Crystal & Space group & Case & Theory & Remark & Result \\
\hline
AlGaIn₂O₆ & #187 & biaxially strained by -4.5% in the (0001) plane, cell otherwise fixed & PBE & - & strain energy 69.22 meV atom⁻¹; ⟨σ$_∥$⟩ (tension positive) -23.21 GPa \\
Ti$_2$TaBa$_3$O$_9$ & #123 & uniaxial strain ε = +1.5% along [110] & PBE & - & strain energy 2.260 meV atom⁻¹; tension-positive uniaxial stress 3.687 GPa \\
InGaP2 & P3m1 & -1% uniaxial strain along [0001] & PBEsol & - & strain energy 1.124 meV atom⁻¹; tension-positive uniaxial stress -1.440 GPa \\
Ga$_3$InO$_6$ & #8 & under biaxial strain of +4.5% in the (010) plane & MACE-MPA-0 (machine-learned potential) & - & strain energy 37.20 meV atom⁻¹; ⟨σ$_∥$⟩ (tension positive) 10.52 GPa \\
Al$_3$Ga$_2$InAs$_6$ & #8 & under biaxial strain of -1% in the (001) plane & PBEsol & - & strain energy 2.334 meV atom⁻¹; ⟨σ$_∥$⟩ (tension positive) -1.549 GPa \\
LiMg6InO8 & P4/mmm & -0.75% biaxial strain in the (110) plane & LAK & doubtful: it includes the strain energy of another functional's geometry & strain energy -1.148 meV atom⁻¹ \\
WMoO$_6$ & #99 & under biaxial strain of -1.6% in the (001) plane & SevenNet-0 (machine-learned potential) & - & strain energy 9.603 meV atom⁻¹; ⟨σ$_∥$⟩ (tension positive) -6.440 GPa \\
Zn$_3$STe$_2$ & #8 & under biaxial strain of -3% in the (010) plane & PET-OMat-S (machine-learned potential) & - & strain energy 14.41 meV atom⁻¹; ⟨σ$_∥$⟩ (tension positive) -3.045 GPa \\
TeI & - & sheet, under an in-plane biaxial strain of -0.75% & PET-MAD-S 1.6 (machine-learned potential) & - & strain energy 0.341 meV atom⁻¹; average in-plane stress (tensile positive) -0.142 N/m \\
Ga$_4$AsSb$_3$ & #160 & (0001) biaxial strain, ε$_∥$ = +4.5%, ε$_⊥$ = 0 & PBEsol & - & strain energy 40.13 meV atom⁻¹; ⟨σ$_∥$⟩ (tension positive) 4.854 GPa \\
rocksalt TiN & #225 & under biaxial strain of +3% in the (110) plane & MEAM (force field) & - & strain energy 30.77 meV atom⁻¹; ⟨σ$_∥$⟩ (tension positive) 16.52 GPa \\
ZrBr$_4$ & #13 & (001) biaxial strain, ε$_∥$ = +3%, ε$_⊥$ = 0 & r2SCAN+D3(BJ) & - & strain energy 3.305 meV atom⁻¹; ⟨σ$_∥$⟩ (tension positive) 0.534 GPa \\
AgMo & #65 & +0.75% shear, axes [010] and [100] & PET-MAD-S 1.6 (machine-learned potential) & - & strain energy 0.268 meV atom⁻¹; σ$_{shear}$ 0.657 GPa \\
WMoS$_4$ & #187 & under biaxial strain of +1% in the (0001) plane & GFN1-xTB (tight binding) & doubtful: it relaxed to a cell whose proportions differ from the given one's by over 8% & strain energy 2.252 meV atom⁻¹; ⟨σ$_∥$⟩ (tension positive) 2.059 GPa \\
In$_6$Se$_5$S & - & sheet, -1% uniaxial strain along the shortest lattice vector & r2SCAN & - & strain energy 0.600 meV atom⁻¹; uniaxial stress (tension positive) -0.559 N/m \\
Sn$_2$AuNi$_5$ & #38 & uniaxial strain ε = -3% along [010] & PET-OMat-S (machine-learned potential) & - & strain energy 6.109 meV atom⁻¹; tension-positive uniaxial stress -4.855 GPa \\